At the LDA level, a bismuth dopant on a tellurium site (BiTe) (site 4 of 5) in ordered Hg0.6Zn0.4Te (Cm) (substituted fraction x = 1/15) (remark: doubtful: it includes the strain energy of another functional's geometry) shows a ΔE_sub of 1.33 eV.